Formula; Space group; Method; Formation energy [eV/atom]
bismuth tantalate; Cmmm, orthorhombic; MACE-MPA-0 (machine-learned potential); -2.29
PbSi3C2Ge2; P3m1; rev-vdW-DF2; 0.21